Calculated properties

P63/mmc Zn(0001) on R-3m NaRhO2(0001) was studied in r2SCAN+rVV10, where its minimum atom–atom distance between film and substrate equals 2.90 Å and its interfacial dipole equals 2.50 eV.
Within r2SCAN+rVV10, trigonal CaMg₂As₂(0001) grown on cubic Si(111), lattice match 2 is found to have a minimum atom–atom distance between film and substrate of 2.45 Å.